CaPt (Cmcm), nonmagnetic calculation; r2SCAN meta-GGA; B$_0$ 66 GPa
kesterite Ag$_2$CdSnSe$_4$; HSE06 hybrid DFT; theoretical band gap 0.9 eV
BaGa$_2$Se$_4$ (I$\bar{4}$); HSE06 hybrid DFT; theoretical band gap 3.0 eV
NbNiAs (Pnma); DFT (PBE); G 73 GPa; elastic modulus (E) 194 GPa